Calculated properties

Compound  Space group  Method  Density of states within about 0.4 eV of the Fermi energy [states/eV per atom]
HfV₂H₄  I4₁/a  r2SCAN  0.430